Calculated properties

formula; case; method; remark; thermodynamically stable charge state with EF at the 4H-SiC valence band maximum [e]; equilibrium charge state at EF = EC in 4H-SiC [e]
near-interface carbon interstitial in SiO2/4H-SiC(11-20); at a depth of 0.9 Å in amorphous SiO2 from interface 1, first shell of 1 C + 2 Si for defect charge +2 and 1 C + 2 Si for -2; HISS; "one site in one model; shallow levels aren't counted; includes a wider rearrangement of the stack; the defect moves or rebonds away from this site; its depth differs with its charge"; 2; -2